Computed values

HSE06 predicts that a C substitutional on O adjacent to a F interstitial defect in m-HfO₂ (remark: C_O–F_i(+4) can rearrange into a lower defect; C_O–F_i can rearrange into a lower defect) has a magnetic moment (q = +4) of 1 μB.